Calculations on a (105)-oriented Cd3HoPb surface (Imma, #74) with r²SCAN yield a surface energy per unit area of 0.7 J/m².
With r2SCAN+rVV10, we obtain for a (100)-oriented Ag2SeSnTe2 surface (Cmc21, #36) a surface energy per unit area of 0.2 J/m².
Calculations on a (001)-oriented Pt7Si2Y surface (I4/mmm, #139) with r2SCAN+rVV10 yield a surface energy per unit area of 2.0 J/m².
With r²SCAN, we obtain for a (331)-oriented Se7TeZn8 surface (F-43m, #216) a surface energy per unit area of 0.5 J/m².
With r²SCAN, we obtain for a (113)-oriented Al6HfMo surface (P4/mmm, #123) a surface energy per unit area of 1.8 J/m².
Calculations on a (201)-oriented As3SbTe6 surface (Cm, #8) with r²SCAN yield a surface energy per unit area of 0.1 J/m².
With r2SCAN+U, we obtain for a (1-10)-oriented Ca3FeMgNaO14Si4 surface (P1, #1) (remark: may be polar) a surface energy per unit area of 1.0 J/m².
With r²SCAN, we obtain for a (10-10)-oriented Al3Nb2Pd surface (P63/mmc, #194) a surface energy per unit area of 2.2 J/m².
With r2SCAN+rVV10, we obtain for a (110)-oriented Au4HgIn3 surface (Pmm2, #25) a surface energy per unit area of 0.8 J/m².
Calculations on the (001) surface of BaMg2O3 (Immm) with r²SCAN yield a surface energy per unit area of 0.9 J/m².
With r²SCAN, we obtain for the (100) surface of Cu2ZnSiTe2S2 (C2) (remark: may be polar) a surface energy per unit area of 0.9 J/m².
With r²SCAN, we obtain for a (11-20)-oriented epsilon-OTi surface a surface energy per unit area of 1.9 J/m².
Calculations on a (100)-oriented half-Heusler BiDyNi surface (no spin) with r²SCAN (remark: may be polar) yield a surface energy per unit area of 1.2 J/m².
With r²SCAN, we obtain for a (14-50)-oriented B6O18ScSr6Y surface (R-3, #148) a surface energy per unit area of 1.1 J/m².
Calculations on a (102)-oriented SSbSc2 surface (Pnma, #62) with r2SCAN+rVV10 yield a surface energy per unit area of 1.1 J/m².
Calculations on a (10-14)-oriented LiNbO3-type FeO3Sc surface with r2SCAN+U yield a surface energy per unit area of 1.5 J/m².
Calculations on the (310) surface of BaSr2Sn3O9 (C2) with r2SCAN+rVV10 yield a surface energy per unit area of 1.6 J/m².
Calculations on a (100)-oriented KNbO2(SeO4)·H2O surface (P21/c, #14) with r²SCAN yield a surface energy per unit area of 0.3 J/m².
With r²SCAN, we obtain for a (101)-oriented Cs2Cu4Gd4S9 surface (C2/m, #12) a surface energy per unit area of 0.5 J/m².
With r2SCAN+rVV10, we obtain for a (110)-oriented Bi3Na4Pb surface (Pmma, #51) a surface energy per unit area of 0.5 J/m².
Calculations on a (111)-oriented O22Si4Sr4Ti5 surface (C2/m, #12) with r²SCAN yield a surface energy per unit area of 1.2 J/m².
Calculations on a (110)-oriented CuInMg4 surface (I422, #97) with r²SCAN yield a surface energy per unit area of 0.7 J/m².
Calculations on a (100)-oriented CdRh2Th2 surface (P4/mbm, #127) with r2SCAN+rVV10 yield a surface energy per unit area of 1.5 J/m².
With r²SCAN, we obtain for a (101)-oriented BaSb8 surface (P-1, #2) a surface energy per unit area of 0.3 J/m².